Within RPBE//rev-vdW-DF2, the H-transfer step from adsorbed BHOH to the Mo(111) surface, BHOH* → BOH* + H* is found to have an activation energy (E_a) relative to the adsorbed reactant state of 0.24 eV. SiBrI₂_ads → SiI₂_ads + Br_ads on silicon-terminated tetragonal MoSi₂(112) was studied in r2SCAN+rVV10//rev-vdW-DF2 (remark: the same calculation in rev-vdW-DF2 missed its lab check; the surface itself rearranges), where its activation energy (E_a) relative to the adsorbed reactant state equals 0.56 eV.